formula, case, theory, remark, polar displacement of the metals along the metal-oxygen chain axis [Å]
an NbOI2-type monolayer of NbOI2, "at -2% strain along the metal-oxygen chain axis with the other axis held, relaxed from a polar start", DFT (r2SCAN), the same calculation in r2SCAN+rVV10 missed its lab check; it has no polar well, 0.001
single NbOCl2 sheet adopting the NbOI2 crystal structure, "under +4% biaxial strain, relaxed from a polar initial structure", DFT (PBEsol), the same calculation in r2SCAN+rVV10 missed its lab check, 0.233